formula & symmetry & functional & result \\
\hline
CaPdO3 & R-3 & r2SCAN & Pd 4d PDOS per atom integrated over occupied states 7.9; palladium 4d band centre (filled states only, valence band top at zero) -3.62 eV; O 2p PDOS per atom integrated over occupied states 5.0; oxygen 2p band centre (filled states only, valence band top at zero) -2.70 eV \\
S₅I₂O₁₈ & C2/c & r2SCAN+rVV10 & S 3p PDOS per atom integrated over occupied states 1.3; sulfur 3p band centre (filled states only, valence band top at zero) -6.29 eV; I 5p PDOS per atom integrated over occupied states 3.3; iodine 5p band centre (filled states only, valence band top at zero) -2.86 eV; O 2p PDOS per atom integrated over occupied states 4.7; oxygen 2p band centre (filled states only, valence band top at zero) -3.10 eV \\
Cs₄PtH₆ (cesium platinum hydride) & Im3̄m & r2SCAN+rVV10 & Cs 5p PDOS per atom integrated over occupied states 6.0; Cs 5p-band center vs. E_F (occupied states) -10.85 eV; Pt 5d PDOS per atom integrated over occupied states 8.8; Pt 5d-band center vs. E_F (occupied states) -5.44 eV; H 1s PDOS per atom integrated over occupied states 1.3; H 1s-band center vs. E_F (occupied states) -5.13 eV \\
MgIn₂GeO₆ & R3 & r2SCAN & In 5s PDOS per atom integrated over occupied states 0.6; indium 5s band centre (filled states only, valence band top at zero) -4.60 eV; In 5p PDOS per atom integrated over occupied states 0.7; indium 5p band centre (filled states only, valence band top at zero) -2.91 eV; Ge 4s PDOS per atom integrated over occupied states 0.6; germanium 4s band centre (filled states only, valence band top at zero) -7.03 eV \\
Ba₂Ni₅Ge₄ (barium nickel germanide) & C2/m & r2SCAN & Ge 4p PDOS per atom integrated over occupied states 3.4; Ge 4p-band center vs. E_F (occupied states) -3.10 eV \\
Ca2Mn3O8 & C2/m & r2SCAN+U & Mn 3d PDOS per atom integrated over occupied states 4.8; manganese 3d band centre (filled states only, valence band top at zero) -3.87 eV; O 2p PDOS per atom integrated over occupied states 5.0; oxygen 2p band centre (filled states only, valence band top at zero) -2.65 eV \\
RbPuSnSe₃ (rubidium plutonium tin selenide) & P2₁/m & r2SCAN+rVV10 & Rb 4p PDOS per atom integrated over occupied states 6.0; rubidium 4p band centre (filled states only, valence band top at zero) -11.72 eV; Pu 6d PDOS per atom integrated over occupied states 2.0; Pu 5f PDOS per atom integrated over occupied states 5.3; plutonium 5f band centre (filled states only, valence band top at zero) -0.81 eV; Sn 5s PDOS per atom integrated over occupied states 1.6 \\
ZrPd6Zn5 & Cmmm & r2SCAN & Zr 4d PDOS per atom integrated over occupied states 3.1; Zr 4d-band center vs. E_F (occupied states) -3.29 eV; Pd 4d PDOS per atom integrated over occupied states 9.4; Pd 4d-band center vs. E_F (occupied states) -3.60 eV; Zn 3d PDOS per atom integrated over occupied states 10; Zn 3d-band center vs. E_F (occupied states) -7.59 eV \\
LaZrPd2Sb2 & P-3m1 & r2SCAN & Pd 4d PDOS per atom integrated over occupied states 9.3; Pd 4d-band center vs. E_F (occupied states) -3.66 eV; Sb 5s PDOS per atom integrated over occupied states 1.5; Sb 5s-band center vs. E_F (occupied states) -10.31 eV; Sb 5p PDOS per atom integrated over occupied states 3.6; Sb 5p-band center vs. E_F (occupied states) -3.57 eV \\
intermetallic Sc₃Ir₂Ga₃ & P6̄2m & r2SCAN & Sc 3d PDOS per atom integrated over occupied states 1.8; Sc 3d-band center vs. E_F (occupied states) -2.43 eV; Ir 5d PDOS per atom integrated over occupied states 8.1; Ir 5d-band center vs. E_F (occupied states) -2.80 eV; Ga 4s PDOS per atom integrated over occupied states 1.2; Ga 4s-band center vs. E_F (occupied states) -6.42 eV \\
La6Ir2Se3S & C2/m & r2SCAN+rVV10 & La 5d PDOS per atom integrated over occupied states 2.0; La 5d-band center vs. E_F (occupied states) -3.09 eV; La 4f PDOS per atom integrated over occupied states 0.2; La 4f-band center vs. E_F (occupied states) -2.58 eV; Ir 5d PDOS per atom integrated over occupied states 8.0; Ir 5d-band center vs. E_F (occupied states) -2.75 eV \\
La3Rh2AgIn3 & P-62m & r2SCAN & Ag 4d PDOS per atom integrated over occupied states 9.7; Ag 4d-band center vs. E_F (occupied states) -5.42 eV; In 5s PDOS per atom integrated over occupied states 1.2; In 5s-band center vs. E_F (occupied states) -5.61 eV; In 5p PDOS per atom integrated over occupied states 2.0; In 5p-band center vs. E_F (occupied states) -2.17 eV \\
GaCrF6 & R-3 & r2SCAN+U & F 2p PDOS per atom integrated over occupied states 5.6; fluorine 2p band centre (filled states only, valence band top at zero) -3.58 eV \\
C₁₆H₁₀ClCuN₅O & P1̄ & r2SCAN+rVV10 & Cu 3d PDOS per atom integrated over occupied states 9.3; copper 3d band centre (filled states only, valence band top at zero) -2.60 eV; C 2p PDOS per atom integrated over occupied states 2.6; carbon 2p band centre (filled states only, valence band top at zero) -5.54 eV; O 2p PDOS per atom integrated over occupied states 4.7; oxygen 2p band centre (filled states only, valence band top at zero) -4.25 eV \\
ScMgGe2 & P4/mmm & r2SCAN & Sc 3d PDOS per atom integrated over occupied states 2.1; Sc 3d-band center vs. E_F (occupied states) -2.32 eV; Ge 4s PDOS per atom integrated over occupied states 1.6; Ge 4s-band center vs. E_F (occupied states) -8.62 eV; Ge 4p PDOS per atom integrated over occupied states 3.2; Ge 4p-band center vs. E_F (occupied states) -3.17 eV \\
Sr3Mg9Zn2 & Immm & r2SCAN & Zn 3d PDOS per atom integrated over occupied states 10; Zn 3d-band center vs. E_F (occupied states) -7.21 eV \\
intermetallic TiNb₃ & P4/mmm & r2SCAN & Ti 3d PDOS per atom integrated over occupied states 2.8; Ti 3d-band center vs. E_F (occupied states) -1.18 eV; Nb 4d PDOS per atom integrated over occupied states 4.3; Nb 4d-band center vs. E_F (occupied states) -1.68 eV \\
Ti₃SbTe₃ & P6₃/m & r2SCAN+rVV10 & Te 5s PDOS per atom integrated over occupied states 1.8; Te 5s-band center vs. E_F (occupied states) -11.57 eV; Te 5p PDOS per atom integrated over occupied states 4.4; Te 5p-band center vs. E_F (occupied states) -3.16 eV \\
SmAg₂Si₂ (samarium silver silicide) & I4/mmm & r2SCAN & Sm 5d PDOS per atom integrated over occupied states 2.3; Sm 5d-band center vs. E_F (occupied states) -2.73 eV; Ag 4d PDOS per atom integrated over occupied states 9.7; Ag 4d-band center vs. E_F (occupied states) -5.75 eV; Si 3p PDOS per atom integrated over occupied states 3.2; Si 3p-band center vs. E_F (occupied states) -3.52 eV \\
L12 yttrium trialuminide & Pm3̄m & r2SCAN & Y 4d PDOS per atom integrated over occupied states 2.7; Y 4d-band center vs. E_F (occupied states) -2.48 eV; Al 3p PDOS per atom integrated over occupied states 2.0; Al 3p-band center vs. E_F (occupied states) -3.22 eV \\
K₂Pt(IO₃)₆ & R3̄ & r2SCAN & O 2p PDOS per atom integrated over occupied states 4.9; oxygen 2p band centre (filled states only, valence band top at zero) -2.62 eV \\
TiPt2Zn3 & C2/m & r2SCAN & Ti 3d PDOS per atom integrated over occupied states 3.0; Ti 3d-band center vs. E_F (occupied states) -2.67 eV; Pt 5d PDOS per atom integrated over occupied states 9.1; Pt 5d-band center vs. E_F (occupied states) -4.07 eV; Zn 3d PDOS per atom integrated over occupied states 10; Zn 3d-band center vs. E_F (occupied states) -7.88 eV \\
TaV₃Ga₂C₂ (tantalum vanadium gallium carbide) & P3m1 & r2SCAN & Ta 5d PDOS per atom integrated over occupied states 4.0; Ta 5d-band center vs. E_F (occupied states) -3.59 eV; V 3d PDOS per atom integrated over occupied states 3.9; V 3d-band center vs. E_F (occupied states) -2.64 eV; Ga 4s PDOS per atom integrated over occupied states 1.2; Ga 4s-band center vs. E_F (occupied states) -6.62 eV \\
C8H10N2O7S & P-1 & r2SCAN+rVV10 & N 2p PDOS per atom integrated over occupied states 4.2; nitrogen 2p band centre (filled states only, valence band top at zero) -5.72 eV; S 3p PDOS per atom integrated over occupied states 1.5; sulfur 3p band centre (filled states only, valence band top at zero) -7.18 eV \\
intermetallic YRhIn₄ & Cmcm & r2SCAN & In 5p PDOS per atom integrated over occupied states 2.0; In 5p-band center vs. E_F (occupied states) -3.22 eV \\
intermetallic TaWIr₂ & Pmmm & r2SCAN & Ta 5d PDOS per atom integrated over occupied states 4.0; Ta 5d-band center vs. E_F (occupied states) -2.93 eV; W 5d PDOS per atom integrated over occupied states 4.9; W 5d-band center vs. E_F (occupied states) -3.04 eV; Ir 5d PDOS per atom integrated over occupied states 7.9; Ir 5d-band center vs. E_F (occupied states) -3.46 eV \\
BaNiSi₂ (barium nickel silicide) & R3̄m & r2SCAN & Ba 5p PDOS per atom integrated over occupied states 5.9; Ba 5p-band center vs. E_F (occupied states) -13.60 eV; Ni 3d PDOS per atom integrated over occupied states 8.9; Ni 3d-band center vs. E_F (occupied states) -2.36 eV; Si 3p PDOS per atom integrated over occupied states 3.2; Si 3p-band center vs. E_F (occupied states) -3.42 eV \\
CaSn5Br12 & C2/m & r2SCAN+rVV10 & Sn 5s PDOS per atom integrated over occupied states 2.0; tin 5s band centre (filled states only, valence band top at zero) -4.92 eV; Sn 5p PDOS per atom integrated over occupied states 1.4; Br 4p PDOS per atom integrated over occupied states 5.4; bromine 4p band centre (filled states only, valence band top at zero) -2.35 eV \\
Zn₂PaNpO₈ (zinc protactinium neptunium oxide) & C2/m & r2SCAN & Zn 3d PDOS per atom integrated over occupied states 9.9; zinc 3d band centre (filled states only, valence band top at zero) -4.65 eV; Pa 6d PDOS per atom integrated over occupied states 1.5; protactinium 6d band centre (filled states only, valence band top at zero) -3.31 eV; Pa 5f PDOS per atom integrated over occupied states 1.5; protactinium 5f band centre (filled states only, valence band top at zero) -1.71 eV \\
EuPdIn2 & Cmcm & r2SCAN & Eu 5d PDOS per atom integrated over occupied states 1.6; Eu 5d-band center vs. E_F (occupied states) -2.97 eV; Eu 4f PDOS per atom integrated over occupied states 6.9; Eu 4f-band center vs. E_F (occupied states) -0.33 eV; Pd 4d PDOS per atom integrated over occupied states 9.3; Pd 4d-band center vs. E_F (occupied states) -3.28 eV \\
Y₃Mn₄Ge₄ (yttrium manganese germanide) & Immm & r2SCAN & Ge 4p PDOS per atom integrated over occupied states 3.4; Ge 4p-band center vs. E_F (occupied states) -2.93 eV \\
KRhUS₃ (potassium rhodium uranium sulfide) & Cmcm & r2SCAN & K 3p PDOS per atom integrated over occupied states 6.0; K 3p-band center vs. E_F (occupied states) -14.34 eV; Rh 4d PDOS per atom integrated over occupied states 8.0; Rh 4d-band center vs. E_F (occupied states) -2.54 eV; U 6d PDOS per atom integrated over occupied states 2.8; U 5f PDOS per atom integrated over occupied states 2.8 \\